First-principles data

amorphous SiO2 surface with an OH density of 4.1 nm⁻², reaction O-H* + HfCp2Cl2 → O-Hf(C5H5)2Cl* + HCl (HfCp2Cl2 = dichlorobis(cyclopentadienyl)hafnium) at a full inhibitor layer of bis(dimethylamino)dimethylsilane (bound by SiMe2(NMe2)2 + H* → SiC4H12N* + C2H7N; 2.1 per nm²), less one molecule per cell,, 1.45 nm² supercell by HSE06-D3(BJ)//r²SCAN+rVV10 (remark: not checked against measurements; one patch of a glass that a learned potential made; the reference layer relaxed to a lower form; the slab has a lower form) -> ETS − E(separated reactants) 0.21 eV, Ea from the adsorbed state 1.20 eV, transition-state energy difference between the inhibited and uninhibited surfaces (inhibited − uninhibited, each at its best site) 0.68 eV, reaction energy to the adsorbed products, relative to the separated reactants -0.21 eV, ΔE_rxn (separated reactants → separated products) -0.07 eV